First-principles data

Calculations on Ni3V2O8 in Cmce, orthorhombic with r2SCAN meta-GGA yield a ΔEf of -1.97 eV atom⁻¹. With r2SCAN meta-GGA, we obtain for a Li(Pd) center (14-fold site) in Sc4IrPd3 in P4/mmm, tetragonal (1 in 12) a DOS near EF (about ±0.4 eV) of 0.616 states/eV per atom. Calculations on the (11-20) surface of TiTa2Ru4Al in R-3m (10.9 Å film) with HSE06 hybrid DFT (remark: doubtful: it includes the strain energy of another functional's geometry) yield a surface energy per unit area of 2.72 J/m2. Calculations on a V(Sc)[0] center in MgSc2Ni in P4/mmm, tetragonal (32-atom cell) with r2SCAN meta-GGA yield a DOS near EF (about ±0.4 eV) of 0.681 states/eV per atom. With r2SCAN meta-GGA, we obtain for BaIn2O4 in Fd-3m, cubic an a of 9.667 angstrom, a crystal density of 6.337 g/cm3, an average nearest-neighbor distance of 2.260 angstrom and a mean nearest-neighbour (NN) distance of indium for a coordination number of 6 of 2.228 angstrom. Calculations on Sc4IrNi2Cu in R-3m with PET-OMat-S (machine-learned potential) yield a Voigt–Reuss–Hill shear modulus of 45.96 GPa, a Young's modulus (Voigt–Reuss–Hill average) of 121.0 GPa, a C11 of 174.7 GPa, a C12 of 80.44 GPa, a C13 of 74.84 GPa and a C33 of 177.9 GPa. With r2SCAN+SOC, we obtain for a neutral Ti-on-Pt antisite (site 1 of 4) in TiPt9Pd2 in P4/mmm (24-atom cell, from the pure elements) (remark: doubtful: it includes the strain energy of another functional's geometry) a ΔEf of -1.04 eV. With r2SCAN+rVV10, we obtain for I substituting for Po in Ba2CdPoO6 in Fm-3m (1 in 4) (remark: doubtful) a substitution energy E_sub of 0.24 eV.